DFT results

AM05 predicts that the Te_i^{0} defect in Pb7Se4Te3 (#8) (42-atom cell, chemical potentials of the pure elements) (remark: doubtful: it includes the strain energy of another functional's geometry) has a formation energy of 1.61 eV.
DFT-HSE06 gives the V_Bi^{0} defect (site 1 of 2) in Bi3InTe6 (#36) (40-atom cell, chemical potentials of the pure elements) (remark: doubtful: it includes the strain energy of another functional's geometry) a formation energy of 1.40 eV.
DFT-PBEsol predicts that the H_i^{0} defect in CdZn3Te4 (#115) (32-atom cell, chemical potentials of the pure elements) has a formation energy of 1.75 eV.
DFT-r2SCAN gives the Co_Ga^{0} defect (site 3 of 3) in Fe3Co2Ga3 (#160) (48-atom cell, chemical potentials of the pure elements) (remark: doubtful: the cells may be in different spin or electronic states, so their differences needn't come from the stated change) a formation energy of 0.91 eV.
DFT-HSE06 predicts that the Zn_Sc^{0} defect in ScZrZn2 (#225) (32-atom cell, chemical potentials of the pure elements) (remark: doubtful: it includes the strain energy of another functional's geometry) has a formation energy of 0.78 eV.
r2SCAN+D3(BJ)+SOC gives a neutral H interstitial in WTi2C2Si (P3m1) (48-atom cell, from the pure elements) (remark: doubtful: it includes the strain energy of another functional's geometry) a formation energy of 0.47 eV.
DFT-r2SCAN gives the v_N^{0} defect (site 1 of 3) in Nb4VN5 (#187) (40-atom cell, chemical potentials of the pure elements) a formation energy of 4.68 eV.
PET-OMAD-S (machine-learned potential) gives the V_Y^{0} defect (site 2 of 2) in CaY2ZrP4 (#10) (32-atom cell, chemical potentials of the pure elements) a formation energy of 7.15 eV.